First-principles data

Task: estimate the GFN1-xTB (tight binding) result for SiSn (I212121, #24) (remark: doubtful: it relaxed to a cell whose proportions differ from the given one's by over 8%).
Answer: cell volume per atom 25.3 A^3/atom

Q: What does DFT-PBEsol give for In2Al5As6Sb (R3m, #160) (-0.75% biaxial strain parallel to (0001))?
A: The cell volume per atom is 24.8 A^3/atom.

Q: What does DFT (LDA) give for CaGeCl4 (C2/m, #12)?
A: The cell volume per atom is 24.4 A^3/atom.

Task: estimate the DFT-r2SCAN result for MgTaN2 (R-3m, #166).
Answer: cell volume per atom 10.4 A^3/atom